| Formula | Case | Functional | Remark | Result |
|---|---|---|---|---|
| N on O's site with added H near the interface of amorphous Al2O3 on amorphous InGaZnO4 | 2.7 Å into the amorphous InGaZnO4 from interface 2 | HISS | one site in one model; includes a wider rearrangement of the stack; an unsure charge correction; its depth differs with its charge; not checked against measurements | passivation reaction energy referenced to H2 molecules, with the Fermi level at mid-gap of amorphous InGaZnO4 (negative = exothermic) -2.21 eV |
| an O vacancy with added 2 H near the interface of amorphous SiO2 on amorphous InGaZnO4 | 1.6 Å into the amorphous SiO2 from interface 1 | DFT-r2SCAN | one site in one model; the passivant doesn't stay bonded at the defect; includes a wider rearrangement of the stack; its depth differs with its charge; not checked against measurements | passivation reaction energy referenced to H2 molecules, with the Fermi level at mid-gap of amorphous InGaZnO4 (negative = exothermic) -2.50 eV |
| missing O atom with 2 H atoms added, near the boundary of amorphous Al2O3 on amorphous InGa3Zn2O8 | at a depth of 0.3 Å in amorphous InGa3Zn2O8 from interface 1 | DFT-HSE06 | one site in one model; includes a wider rearrangement of the stack; a lower structure may be missing; the passivant doesn't stay bonded at the defect; a nearby site is lower; a lower state of another sort isn't counted; an unsure charge correction; its depth differs with its charge; not checked against measurements | passivation reaction energy referenced to H2 molecules, with the Fermi level at mid-gap of amorphous InGa3Zn2O8 (negative = exothermic) -1.61 eV |
| O dangling bond (backed by one Si) with added H near the interface of SiO2 on Si(001) | at a depth of 4.0 Å in amorphous SiO2 from interface 1 | DFT-r2SCAN | one site in one model; a lower structure may be missing; the same calculation in HSE06 missed its lab check | passivation reaction energy referenced to molecular H2 (EF at Si mid-gap, negative = exothermic) -1.59 eV |
| Si on Zn's site with added H near the interface of amorphous HfO2 on amorphous InGaZn4O7 | 2.3 Å into the amorphous InGaZn4O7 from interface 1 | HISS | one site in one model; not checked against measurements | passivation reaction energy referenced to H2 molecules, with the Fermi level at mid-gap of amorphous InGaZn4O7 (negative = exothermic) -1.44 eV |
| missing O atom with 2 H atoms added, near the boundary of amorphous HfO2 on amorphous InGa3Zn2O8 | at a depth of 0.1 Å in amorphous HfO2 from interface 2 | HISS | one site in one model; the defect moves or rebonds away from this site; a lower structure may be missing; the passivant doesn't stay bonded at the defect; includes a wider rearrangement of the stack; not checked against measurements | passivation reaction energy referenced to H2 molecules, with the Fermi level at mid-gap of amorphous InGa3Zn2O8 (negative = exothermic) -2.82 eV |
| tungsten substituting for indium together with added hydrogen near the amorphous HfO2/amorphous In3GaZn2O8 interface | at a depth of 6.6 Å in amorphous In3GaZn2O8 from interface 1 | HISS | one site in one model; not checked against measurements | passivation reaction energy referenced to H2 molecules, with the Fermi level at mid-gap of amorphous In3GaZn2O8 (negative = exothermic) -1.48 eV |
| •C≡Si3 center with H added close to the SiO2/4H-SiC{0001} interface | interface 2 (SiO2 on the carbon face, (000-1), of 4H-SiC), 0.9 Å into the 4H-SiC | DFT-HSE06 | one site in one model; a lower structure may be missing; this method missed its lab check | passivation reaction energy referenced to H2 molecules, with the Fermi level at midgap of 4H-SiC (negative = exothermic) -2.19 eV |